Calculations on DySi₃O (P3̄m1) (temperature: 300) with Boltzmann equation in r2SCAN+rVV10 yield an average lattice thermal conductivity at 300 K from the Boltzmann transport equation with r2SCAN of 16.60 W/m-K, a mean phonon Γ/ω (r2SCAN+vdW, 300 K) of 0.8 % and a ratio of coherence conductivity κ$_c$ to total lattice thermal conductivity κ$_L$ at 300 K (BTE with the r2SCAN functional) of 2.40 %.